Simulation summary

1. low-density a-InGaZnO4 (ρ = 5.53 g/cm³), Ga atom (bonded to 4 O at 1.83 to 1.90 Å) (the higher in coupling of 2 such), undefected host, quenched structure no. 5: DFT (r2SCAN) (remark: such values missed their lab check; a learned potential made the glass; the sign means little, as η is near 1) gallium-71 quadrupolar coupling C_Q -10.1 MHz, electric-field-gradient (EFG) asymmetry η 0.90
2. a-Ga2O3, Ga atom (bonded to 4 O; 3.03 Å from the defect) at an O vacancy holding two H (charge +2; as one H on metal and a hydroxyl; the missing O was bonded to 3 Ga; nearest metals Ga at 1.8 Å, Ga at 1.9 Å, Ga at 2.4 Å, Ga at 3.1 Å and Ga at 3.5 Å): DFT (r2SCAN) (remark: such values missed their lab check; a learned potential made the glass; the sign means little, as η is near 1) gallium-71 quadrupolar coupling C_Q 17.6 MHz, electric-field-gradient (EFG) asymmetry η 0.92
3. amorphous indium gallium zinc oxide with an atomic ratio of In:Ga:Zn = 1:2:1, Ga atom (bonded to 4 O; 3.42 Å from the defect) at interstitial H (charge +1; as a hydroxyl; nearest metals In at 2.7 Å, Ga at 2.9 Å, In at 2.9 Å, Ga at 3.2 Å and Ga at 3.3 Å): HSE06 on r²SCAN geometries (remark: such values missed their lab check; a learned potential made the glass; includes a lasting rearrangement of the glass) gallium-71 quadrupolar coupling C_Q 9.9 MHz
4. amorphous indium gallium zinc oxide with an atomic ratio of In:Ga:Zn = 1:3:2, Ga atom (bonded to 5 O; 2.60 Å from the defect) at an O vacancy (charge +2; the missing O was bonded to 1 In, 1 Ga and 1 Zn; nearest metals Zn at 1.7 Å, Ga at 2.0 Å, In at 2.3 Å, Ga at 2.6 Å and Ga at 2.8 Å): LAK on r²SCAN geometries (remark: such values missed their lab check; a learned potential made the glass) gallium-71 quadrupolar coupling C_Q 17.9 MHz
5. amorphous indium gallium zinc oxide with an atomic ratio of In:Ga:Zn = 2:1:2, Ga atom (with a share of the trapped electrons; neighbours O at 1.91, 1.99 and 2.05 Å; nearest metal In at 3.09 Å; 1.56 Å from the defect) at an O vacancy holding one H (charge -1; as H on metal; the missing O was bonded to 3 In and 1 Ga; nearest metals Ga at 1.6 Å, In at 2.2 Å, In at 2.4 Å, In at 2.5 Å and Ga at 3.4 Å): LAK on r²SCAN geometries (remark: such values missed their lab check; a learned potential made the glass; the structure isn't a minimum in HSE06; it may ionize in a larger cell; metals trap two of the electrons, and in HSE06 such forms are almost never as stable as charge +1) gallium-71 quadrupolar coupling C_Q -26.4 MHz, electric-field-gradient (EFG) asymmetry η 0.39